[HSE06] Cu3Pd (P63/mmc), (0001) facet, film thickness 8.4 Å (remark: doubtful: it includes the strain energy of another functional's geometry): surface energy = 1.31 J/m2
[HSEsol] Ni3Sn2Sb (Cmcm), (110) surface, 17.7 Å film (remark: doubtful: it includes the strain energy of another functional's geometry): surface energy = 1.46 J/m2
[r2SCAN] SrSi2-type BaSi2, Pb_Si defect, 1 of 32 replaced: lattice constant a = 6.774 Å, mean distance from the doped site to its 3 nearest neighbours = 2.728 Å, change in volume per atom = 1.674 %
[HSE06] HfIr2Zn (Fm-3m) (remark: doubtful: it includes the strain energy of another functional's geometry): energy of formation = -0.89 eV/atom
[r2SCAN+D3(BJ)-ATM] AgC₄N₃ (Ima2), Be dopant on an Ag site, 1 in 4: net spin moment of the cell = 1 μB, largest spin moment on one atom = 0.090 μB
[HSE06] HfTeH2 (R3m), V_H[0] defect (site 1 of 2), 64-atom cell, chemical potentials of the pure elements (remark: doubtful: it includes the strain energy of another functional's geometry): defect formation energy = 0.39 eV
[r2SCAN] Al2Ag3Sc (P63/mmc), Al_Sc[0] defect, 36 atoms per supercell: mean outward shift of the defect site's first shell of neighbours = -0.028 Å, largest shift of a host atom = 0.130 Å
[r2SCAN] Zr2IrPtGaAl (Amm2): density of states within about 0.4 eV of the Fermi level = 0.651 states/eV per atom, energy of mixing from Zr2Pt2GaAl and Zr2Ir2GaAl in the P-6m2 structure = 0.934 meV/atom
[r2SCAN+rVV10] AlB2-type MgB2 (P6/mmm), (10-11) surface, 6.3 Å film: surface energy = 2.21 J/m2
[HSE06] RbFrSb3 (Fmmm), P_Sb defect (site 1 of 2), 1 of 18 replaced: calculated widest gap near the Fermi level = 0.537 eV, calculated gap between filled and empty levels = 0.537 eV
[r2SCAN] TiMoC, (110) film, about 8 Å thick, with V for the outermost Ti: density of states within about 0.2 eV of the Fermi level = 0.673 states/eV per atom
[sX-LDA] ThNF (R-3m), (10-10) surface, 3.4 Å film (remark: doubtful: it includes the strain energy of another functional's geometry): surface energy = 1.47 J/m2